Simulation summary

r2SCAN meta-GGA gives U5CN3 (space group P3m1) a maximum local moment m_max of 1.59 μB, a saturation magnetisation μ_0M_s of 0.16 T, a magnitude of the spin polarization at the Fermi level of 21 % and an energy gain of the FM state over the most stable alternative spin configuration of -10 meV per magnetic atom.

r2SCAN meta-GGA gives CoSiTe (space group P21/c) a volume per atom of 17 Å³/atom.

DFT (PBE) gives SrCuAs (space group P63/mmc) a theoretical VBM–CBM gap of 0.0 eV.

r2SCAN meta-GGA gives CuAu I a ρ of 14.89 g cm⁻³, a cohesive energy per atom of 3.71 eV atom⁻¹ and a DOS at EF of 0.28 per eV per atom. Measurements on CuAu (tetra-auricupride, P4/mmm) find a density of 15.03 g/cm³.